Calculations on Na3TaF8 [C2/c] ((100) plane strained biaxially by -2%) with r²SCAN yield a strain energy E_s of 3.185 meV atom⁻¹ and an avg. in-plane stress (+ = tension) of -1.855 GPa.